Calculated properties

HgMnO3 (P-1) by r2SCAN+U -> formation enthalpy -1.3 eV atom⁻¹
Zr2Ti3Ir (P6_3/mmc) by DFT (r2SCAN) -> formation enthalpy -0.5 eV atom⁻¹
ZrTaMoIr (F-43m) by DFT (r2SCAN) -> formation enthalpy -0.6 eV atom⁻¹
K2PdBi2 (Cmcm) by r2SCAN+rVV10 -> formation enthalpy -0.5 eV atom⁻¹